[ωB97X-D3(BJ)] gaseous LiI⁺, doublet, cation of: lithium iodide: Hirshfeld charge on the Li atom = 0.71 e, Hirshfeld charge on the I atom = 0.29 e, Hirshfeld spin population on the Li atom = 0.03, Hirshfeld spin population on the I atom = 0.97
[ωB97X-D3(BJ)] gaseous LiCl, name: lithium chloride: Hirshfeld charge on the Li atom = 0.57 e, Hirshfeld charge on the Cl atom = -0.57 e
[ωB97X-D3(BJ)] gaseous LiH, name: lithium hydride: Hirshfeld charge on the Li atom = 0.42 e, Hirshfeld charge on the H atom = -0.42 e